Simulation summary

Within r²SCAN+rVV10, against HSE06's band edges, a C substitutional on As in AlSr₃As₃ [Cmce] is found to have a deepest-level depth for C of 0.45 eV, a position of the defect's donor level below E_CBM of 1.57 eV and a C acceptor level above the valence band maximum of 0.45 eV.